Calculated properties

rhombohedral Na2SnGeI6 [R3] by HISS (remark: doubtful: this method may have relaxed the cell to another structure than the given one) => theoretical smallest direct gap 2.799 eV
rhombohedral In4Se3S [R3m], pressure: 0.5 GPa by DFT (LDA) => theoretical smallest direct gap 0.306 eV
anticotunnite lithium oxide, +1.2% isotropic strain within the (001) plane by r²SCAN+D3(BJ)-ATM => theoretical smallest direct gap 6.650 eV
hexagonal SrSn3O4 [P-62c], using the BaSn3O4 cell parameters by r²SCAN+D3(BJ)-ATM => theoretical smallest direct gap 2.217 eV